Task: estimate the PBEsol result for CsAuSe3 in C2/c.
Answer: shortest bond length from Cs to its first coordination sphere 3.506 Å and first-shell Cs bond distance (max.) 3.817 Å

Q: What does r2SCAN+SOC give for PbZrTiSe6 in #146?
A: The mean density of states in a window of roughly ±0.2 eV centred on E_F is 0.602 states/eV per atom.

Task: estimate the HSE06 result for Pd2B in #58.
Answer: calculated band gap 0.00 eV

Q: What does PET-OMat-S (machine-learned potential) give for GaAlBi2 in R3m?
A: The average volume per atom is 33.8 Å³ per atom.

Task: estimate the SevenNet-0 (machine-learned potential) result for Zn4Te3O in #215.
Answer: ΔE_f -0.56 eV/atom

Q: What does r2SCAN give for Cs5H3F2 in C2/m (+1.2% biaxial strain in the (001) plane)?
A: The energy difference ΔE with respect to the unstrained lattice is 0.751 meV per atom and the average of the two in-plane principal stresses (tension taken as positive) is 0.331 GPa.

Task: estimate the AM05+U result for Cu3VSe3Te in R3m.
Answer: m_e* 2.08 m_e

Q: What does r2SCAN+SOC give for ZrTa2N3 in #194?
A: The mean density of states in a window of roughly ±0.4 eV centred on E_F is 0.358 states/eV per atom.

Q: What does HSE06 give for Cs3F2Br in #164 (cell parameters taken from Cs3F2Cl)?
A: The calculated smallest direct gap is 5.576 eV.

Q: What does AM05 give for RhIrSrS6 in #149?
A: The average volume per atom is 20.1 Å³ per atom.

Q: What does HSE06 give for Cu5Ag in #123 (+1.5% axial strain along [110] at fixed cross-section) (remark: without LO-TO splitting)?
A: The highest-frequency Γ mode without LO–TO splitting is 217 1/cm.

Task: estimate the OFR2 result for In2La in #227.
Answer: average volume per atom 26.5 Å³ per atom

Q: What does SevenNet-l3i5 (machine-learned potential) give for Nb2WV2 in #166?
A: The bulk elastic modulus is 204 GPa.

Task: estimate the r2SCAN result for AlCuRu in #164.
Answer: average volume per atom 12.8 Å³ per atom

Task: estimate the r2SCAN result for Ga3InSb3As in #25 (-0.75% [100] uniaxial strain).
Answer: average volume per atom 28.6 Å³ per atom

Q: What does N12 give for Hf2MnVPt4 in Cmmm (on the lattice of Mo2MnVPt4)?
A: The mean density of states in a window of roughly ±0.2 eV centred on E_F is 0.801 states/eV per atom, the spin polarization near E_F is -11.21 % and the largest atomic spin magnetic moment is 2.495 μB.

Q: What does LDA give for IrMo in #123?
A: The mean density of states in a window of roughly ±0.4 eV centred on E_F is 0.625 states/eV per atom.

Task: estimate the OFR2 result for PdLaSi in #109.
Answer: ΔE_f -0.97 eV/atom

Task: estimate the TM result for InGa2AlP4 in P-4m2 (-0.5% biaxial strain in the (001) plane).
Answer: energy difference ΔE with respect to the unstrained lattice 0.448 meV per atom and average of the two in-plane principal stresses (tension taken as positive) -0.629 GPa

Q: What does PET-OMat-S (machine-learned potential) give for AlGaSTe2 in #9?
A: The average volume per atom is 30.2 Å³ per atom.

Task: estimate the PBEsol result for HfTiB4 in P6/mmm (1 + 1 superlattice) (remark: doubtful: two programs disagree under PBEsol).
Answer: bulk resistivity at room temperature 5.7 μΩ·cm

Task: estimate the r2SCAN result for Zn2Pt2LaMg in #164.
Answer: mass density 9.841 g/cm^3, mean distance to the closest neighbouring atom 2.709 Å, lattice constant a 4.400 Å, lattice parameter c 6.886 Å and mean bond length between the Pt site and its 10 nearest neighbours 2.880 Å

Q: What does HSE06 give for TiZr2Te6 in #12?
A: The mean density of states in a window of roughly ±0.2 eV centred on E_F is 0.192 states/eV per atom.

Task: estimate the PBEsol result for SnSrN2O8 in #12 (remark: without LO-TO splitting).
Answer: highest-frequency Γ mode without LO–TO splitting 1097 1/cm

Q: What does SOGGA give for K2CdCl2Br2 in I4/mmm (on the lattice of Rb2CdCl2Br2) (remark: without LO-TO splitting)?
A: The highest-frequency Γ mode without LO–TO splitting is 245 1/cm.

Task: estimate the r2SCAN result for ZnCdMg2O4 in #166 (remark: doubtful).
Answer: directionally averaged hole effective mass (harmonic mean) 1.133 m_e

Q: What does optB88-vdW give for Re2V in #139?
A: The average volume per atom is 14.4 Å³ per atom.

Task: estimate the PBEsol+SOC result for AgSc2Mg in #225.
Answer: average volume per atom 20.7 Å³ per atom

Task: estimate the AM05 result for AlMoB4 in #191.
Answer: calculated band gap 0.00 eV

Q: What does PET-MAD-S 1.6 (machine-learned potential) give for TiLi2F6 in #225?
A: The lowest Γ-point phonon frequency excluding acoustic modes (imaginary reported as negative) is -228.4 1/cm.

Task: estimate the DSH result for In2Al3P4Sb in R3m (+2% biaxial strain in the (11-20) plane).
Answer: calculated smallest direct gap 0.956 eV

Q: What does mBEEF give for MoLiCs2F6 in #225?
A: The average volume per atom is 16.7 Å³ per atom.